crystal; symmetry; system; method; remark; result
bare Ru(0001); -; "reaction Ru(C6H6)(chd) → C12H13Ru* + H* (by C-H scission; Ru(C6H6)(chd) = (benzene)(1,3-cyclohexadiene)ruthenium) at a full inhibitor layer of aniline (bound by aniline → C6H6N* + ½ H2; 1.9 per nm²), 1.57 nm² cell"; r2SCAN+rVV10; "a spectator ligand has slipped on or left its metal; an unconfirmed saddle"; "Bader partial charge on the reacting Ru atom in the transition-state structure 0.08 e; Bader partial charge on the reacting C atom in the transition-state structure -0.27 e; Bader partial charge on the reacting H atom in the transition-state structure -0.01 e"
monoclinic (P21/c) HfO2 with Sc on 3.12% of the cation sites and Ta on 3.12% of the cation sites; -; stress-free, one quasi-random Hf30ScTaO64 cell; r2SCAN+rVV10; -; "lattice parameter β of the monoclinic cell 99.3 degrees; cell volume divided by the number of cation sites 34.14 Å3"
previously adsorbate-free (110) face of rutile-structure TiO2 in which 2 chlorine atoms take the place of each of 5.2 oxygen atoms per nm²; -; 1.15 nm² surface cell; r2SCAN+rVV10; "a rebuilt layer, which a real surface needn't reach; sensitive to the slab's thickness"; "mean Bader charge of lifted surface Ti bonded to 4 Cl from the added atoms, before modification 2.34 e; mean Bader charge on the modified surface, lifted Ti bonded to 4 added Cl 2.16 e; average pre-modification Ti–O bond distance over the unbroken backbonds of lifted surface Ti coordinated to 4 added Cl 1.920 Å; mean interatomic distance r(Ti–O) in the modified structure for intact back bonds of outward-displaced surface Ti coordinated by 4 added Cl 1.934 Å"
Zr4Al3; P6/mmm; 0.2 atomic percent excess zirconium; RPBE + transition-state theory with r2SCAN vibrations; "the same calculation in r2SCAN missed its lab check on diffusion in compounds; leaves out a mechanism that could be faster; a lower path may exist"; "local Arrhenius slope −k_B ∂ln D/∂(1/T) at 300 °C for net-transport, non-tracer D of whole formula units within the basal plane 2.18 eV; common logarithm of the basal-plane net-transport diffusivity (not the tracer value) of whole formula units in cm²/s at 100 °C -35.2; common logarithm of the basal-plane net-transport diffusivity (not the tracer value) of whole formula units in cm²/s at 300 °C -25.0; common logarithm of the basal-plane net-transport diffusivity (not the tracer value) of whole formula units in cm²/s at 400 °C -22.1"